Q: What does HSE06 give for a Si atom (bonded to 4 O at 1.60 to 1.68 Å; 3.9 Å from the defect's centre; 2.6 Å into the amorphous SiO2 from the SiO2/Hf0.5Zr0.5O2 interface nearest the channel's lower face) at interstitial H (charge +1; 2.8 Å into the amorphous SiO2 from the SiO2/Hf0.5Zr0.5O2 interface nearest the channel's lower face) in a stack of Hf0.5Zr0.5O2 on Si(001) with an interfacial SiO2 layer (remark: one small model of the interface)?
A: The ground-state IAO charge of Si is 1.83 e.